When Al substituting for Cd (AlCd) (site 2 of 2) in MgCd$_2$Hg$_4$Te$_7$ in #1 (1 in every 4 substituted) is calculated with SCAN+rVV10 (remark: doubtful: it includes the strain energy of another functional's geometry), the substitution energy is 0.4 eV. We ran DFT-HSE06 on Bi substituting for Cu (BiCu) in CuCr$_2$Te$_4$ in #141 (1 in every 4 substituted) and found that its substitution energy is 0.8 eV. When Ti substituting for Nb (TiNb) (next to 12 Nb, 1 Pd and 1 W) in Nb$_6$WPd in #139 (1 in every 24 substituted) is calculated with DFT-HSE06, the substitution energy is 0.0 eV. When Tl substituting for Sn (next to 4 Si) in Sn3Ge3Si2 in Pmm2 (1 in 12) is calculated with DFT-r2SCAN, the substitution energy is 0.9 eV. When As substituting for Zn (AsZn) in zinc aluminate spinel (1 in every 4 substituted) is calculated with DFT-r2SCAN, the substitution energy is 5.4 eV. When Li substituting for Ni (LiNi) in Rh$_2$PtNi in #123 (1 in every 8 substituted) is calculated with SevenNet-l3i5 (machine-learned potential), the substitution energy is -0.7 eV. When Sb substituting for As (site 2 of 2) in Y8GeAs4S3 in R-3m (1 in 8) is calculated with PET-OMat-S (machine-learned potential), the substitution energy is 1.2 eV. When Hf substituting for Mo (HfMo) in cubic perovskite BaMoO$_3$ (1 in every 8 substituted) is calculated with DFT-r2SCAN (remark: doubtful), the substitution energy is -4.6 eV.